crystal & space group & case & method & remark & result \\
\hline
AgCd2GaSe4 & Cm & -1% biaxial strain in the (010) plane & r2SCAN & - & strain energy 1.317 meV atom⁻¹; mean in-plane normal stress in the tension-positive convention -0.699 GPa \\
C₃H₅Cl₅NNb & Pna2₁ & - & PET-MAD-S 1.6+D3(BJ) (machine-learned potential) & without LO-TO splitting & ω_max(Γ) 3141 cm^-1 \\
In4GaP5 & I-4 & - & LDA & - & lowest zone-centre optic mode frequency (negative when imaginary) 77.62 cm^-1 \\
Sr₂IrPt₃Al₄ & P4̄m2 & - & PET-OMAD-S (machine-learned potential) & - & lowest zone-centre optic mode frequency (negative when imaginary) 54.19 cm^-1 \\